{"compound": "Ni2LuGe2", "space_group": "No. 139", "system": "at the r2SCAN equilibrium geometry", "method": "HSE06 + Boltzmann transport with a constant mean free path", "remark": "not checked against measurements", "transverse orbital magnetoresistance Δρ/ρ (averaged over three axes, with field times mean free path at 100 T nm) [%]": 0.99, "transverse orbital magnetoresistance Δρ/ρ (averaged over three axes, with field times mean free path at 1000 T nm) [%]": 22, "longitudinal orbital magnetoresistance Δρ/ρ (averaged over three axes, with field times mean free path at 100 T nm) [%]": 0.50, "longitudinal orbital magnetoresistance Δρ/ρ (averaged over three axes, with field times mean free path at 1000 T nm) [%]": 11}
{"compound": "[Ta(CH3O3S)(OH)4(H2O)] (solvent: water)", "system": "distorted octahedral, singlet, ligand bound by 1 sulfuryl O; ligand, in any protonation state: methanesulfonate", "method": "B3LYP-D4/C-PCM with no outer waters", "bond length from Ta to the ligand's sulfuryl O [Å]": 2.164, "shortest bond length from Ta to hydroxide [Å]": 1.912, "longest bond length from Ta to hydroxide [Å]": 1.940, "bond length from Ta to water [Å]": 2.272}
{"compound": "OH-terminated α-cristobalite SiO2(101) bearing 4.9 single Si–OH groups per square nanometer", "system": "surface O atom (bonded to H and Si, and to Hf of the adsorbate; level with the adsorbate-free surface's top heavy atom) beside the adsorbed product of the step O-HfBr3* + NH3 → O-HfBr2(NH2)* + HBr (earlier: HfBr4 binds at O-H and loses Br as HBr), surface coverage 0.61 nm⁻²", "method": "r2SCAN ΔSCF on r2SCAN+rVV10 geometries", "remark": "its lab check passed, but had no case like this; the product may have lower forms", "core-level O 1s binding energy (from the vacuum level of the adsorbate-free surface, calibrated to one measured line) [eV]": 539.52, "core-level O 1s binding-energy shift (relative to the substrate's own line) [eV]": 1.55, "initial-state part of the O 1s shift (relative to the substrate's own line) [eV]": 1.43, "final-state (screening) part of the O 1s shift (relative to the substrate's own line) [eV]": 0.12}
{"compound": "gas-phase dissociative ionization e⁻ + HfCp2(OH) → HfCp2⁺ + OH + 2 e⁻", "method": "ωB97M-V//ωB97X-D3(BJ)", "remark": "not checked against measurements", "thermochemical threshold energy at 0 K [eV]": 10.79}
{"compound": "In-Ga-Zn oxide (amorphous, 1:1:2 metal atomic ratio)", "system": "Zn atom (bonded to 4 O; 3.52 Å from the defect) at interstitial H (charge -1; as H on metal; nearest metals Zn at 1.6 Å, Zn at 1.9 Å, Zn at 2.6 Å, Ga at 2.8 Å and Zn at 3.2 Å)", "method": "HSE06 on r2SCAN geometries", "remark": "such values missed their lab check; a learned potential made the glass; usually not the lowest form at this charge", "quadrupole coupling C_Q of ⁶⁷Zn [MHz]": 26.6}
{"compound": "gas-phase fragmentation of Si(O)HBr⁺ to H⁺ and neutral SiOBr", "method": "ωB97M-V//ωB97X-D3(BJ)", "remark": "not checked against measurements; the ion is at best metastable", "dissociation energy at 0 K [eV]": 6.47}
{"compound": "parallel bilayer of MgCl2 on H-MoTe2 in AbA CaB stacking", "system": "stacking sequence read from the bottom up, capital letters denote anions, lattice-matched by strain", "method": "rev-vdW-DF2", "remark": "not checked against measurements", "valence band maximum relative to the vacuum above [eV]": -4.951, "conduction band minimum relative to the vacuum above [eV]": -3.890}
{"compound": "CHCCHCC(a) → CCCHCC(a) + H(a) on NiAl(110)-Al/Ni", "method": "harmonic transition-state theory on rev-vdW-DF2", "remark": "this method missed its lab check on barriers", "log10 of the forward rate constant in s⁻¹ (200 °C)": 3.9, "log10 of the forward rate constant in s⁻¹ (300 °C)": 5.5, "log10 of the forward rate constant in s⁻¹ (400 °C)": 6.7, "log10 of the backward rate constant in s⁻¹ (300 °C, per site at unit coverages)": 6.5}
{"compound": "CoSi2", "space_group": "Fm-3m", "system": "fluorite-type structure, in tension along [111], other stresses relaxed", "method": "DFT-r2SCAN", "remark": "the structure may change to another form before the highest stress", "true tensile stress (at 22.5% tensile strain) [GPa]": 32.4}
{"compound": "gas-phase dissociative electron attachment e⁻ + NEtMe2 → CH3N(CH2)CH2CH3⁻ + H", "system": "parent molecule: ethyldimethylamine", "method": "B2GP-PLYP-D3(BJ)//ωB97X-D3(BJ)", "remark": "not checked against measurements", "thermochemical threshold energy at 0 K [eV]": 4.18}
{"compound": "gaseous Ni(OH)(acac)", "system": "name: (acetylacetonato)(hydroxo)nickel", "method": "PBE0-D3(BJ)//ωB97X-D3(BJ)", "remark": "the singlet is spin-contaminated, so the true gap may differ much", "electronic energy of the singlet relative to the triplet [eV]": 0.38}
{"compound": "SiCl* adlayer on Mo–Si-terminated tetragonal MoSi2(110)", "system": "slab area 1.25 × 10⁻¹⁴ cm² per cell", "method": "RPBE//rev-vdW-DF2", "remark": "not checked against measurements; at best metastable in rev-vdW-DF2", "mean formation energy per adsorbate (8.8 per nm², against SiH4(g), HCl(g) and H2(g)) [eV]": -0.64}
{"compound": "cassiterite (tin dioxide)", "system": "hydrogen substituting for oxygen, +1 charge state, 1 × 10²⁰ defects per cm³, at 300 K within the relaxation time approximation, excluding scattering by free carriers", "method": "PBEsol (partly with r2SCAN force constants) + T-matrix and Boltzmann transport", "remark": "the same calculation in r2SCAN missed its lab check on dopants that give free carriers; the defect's scattering is probably a little low; rough, as a distortion around the defect is nearly unstable", "phonon frequency (below which 50% of the heat is carried) [THz]": 3.2, "phonon mean free path (below which 50% of the heat is carried) [nm]": 34}
{"compound": "[Cu(NH3)2]⁺(aq)", "system": "linear, spin multiplicity 1", "method": "B3LYP-D4/C-PCM with 12 explicit outer waters", "mean bond length from Cu to ammonia [Å]": 1.929, "number of hydrogen bonds donated to the outer waters": 1, "number of hydrogen bonds accepted from the outer waters": 0.00}
{"compound": "gas-phase protolysis Si(CH3)3(N(CH3)2) + N2H4 → Si(CH3)2(N(CH3)2)(NHNH2) + CH4", "method": "r2SCAN-D4//ωB97X-D3(BJ)", "reaction enthalpy at 298 K [kJ/mol]": -74.0}
{"compound": "82-degree asymmetric grain boundary joining (-1 3 -2) and (-1 0 1) planes in TiSi2 with the C54 structure", "system": "a shortest, c longest", "method": "DFT-r2SCAN", "remark": "a lower structure may exist", "radius of the largest interstitial hole, to the nearest nucleus [Å]": 2.03}
{"compound": "bare W(110) slab", "system": "Al atom (in CH3Al; bonded to C, and to 4 W of the surface) of reacted AlMe3 (split into CH3Al (on W) and 2 × CH3 (on W)), surface coverage 0.88 nm⁻²", "method": "r2SCAN ΔSCF on r2SCAN+rVV10 geometries", "remark": "not checked against measurements; other products may be lower", "core-level Al 2p3/2 binding-energy shift (relative to Al bonded to 3 C in gaseous AlMe3, after adding the adsorbate-free surface's work function) [eV]": -2.59, "initial-state part of the Al 2p3/2 shift (relative to Al bonded to 3 C in gaseous AlMe3, after adding the adsorbate-free surface's work function) [eV]": 1.07, "final-state (screening) part of the Al 2p3/2 shift (relative to Al bonded to 3 C in gaseous AlMe3, after adding the adsorbate-free surface's work function) [eV]": -3.66}
{"compound": "ScF3(100) at its sixfold site", "system": "reaction Sc(CH3)2* + F* + Al(CH3)3(g) → Sc(CH3)3* + AlF(CH3)2(g) at a top Sc atom (originally bonded to 6 F), 1.62 nm² cell", "method": "ωB97M-V//r2SCAN+rVV10", "remark": "not checked against measurements", "reaction energy of the ligand's uptake [eV]": 0.94}
{"compound": "In-Ga-Zn oxide (amorphous, 2:2:1 metal atomic ratio)", "system": "O atom (bonded to 1 In, 2 Ga and 1 Zn at 1.89 to 2.24 Å), pristine structure from quench run 7", "method": "DFT-r2SCAN", "remark": "such values missed their lab check; a learned potential made the glass", "quadrupole coupling C_Q of ¹⁷O [MHz]": 1.65, "field-gradient asymmetry η": 0.36}
{"compound": "BeRh", "space_group": "No. 221", "system": "at the r2SCAN equilibrium geometry", "method": "HSE06 + Boltzmann transport with a constant mean free path", "remark": "the same calculation in r2SCAN missed its lab check", "apparent carrier density from the size of the mean Hall coefficient at 295 K [×10²² cm⁻³]": 5.07, "Hall mobility at 295 K per nm of mean free path [cm²/(V s)]": 1.98}
{"compound": "SiCl adsorbed on Co/Si-terminated CoSi(100) precovered with 16.2 Si per nm²", "system": "1.17 nm² cell", "method": "optB88-vdW//rev-vdW-DF2", "remark": "the same calculation in rev-vdW-DF2 missed its lab check on clean surfaces; the surface itself rearranges; the layer rearranges into a lower form than its reference; an adsorbed state may be short-lived; the layer is metastable", "formation energy (against SiH4(g), HCl(g) and H2(g)) [eV]": -1.95, "change in adsorption energy from the clean surface (positive if weaker) [eV]": -0.55}
{"compound": "La,Sc-codoped m-HfO2 (P21/c), 3.12% La and 3.12% Sc per cation site, compensating V_O on 1.56% of O sites", "system": "zero pressure, one Hf30LaScO63 SQS", "method": "r2SCAN+rVV10", "density [g/cm³]": 9.847, "effective polar phonon frequency [cm-1]": 338}
{"compound": "GaN (P63mc) with Si on 1.39% of the Ga sites (6.1×10²⁰ cm⁻³)", "system": "periodic array of neutral dopants, at the undoped r2SCAN lattice, no spin-orbit coupling", "method": "LAK on r2SCAN geometries", "remark": "not checked against measurements", "number of free electrons per dopant": 1}
{"compound": "surface reaction Ta(CH3)Cl_ads → TaCl_ads + CH3_ads on Al3Ta(110), Al termination", "method": "r2SCAN+rVV10//rev-vdW-DF2", "remark": "this method puts whole depositions too far uphill", "reaction energy (each species adsorbed separately) [eV]": 0.38}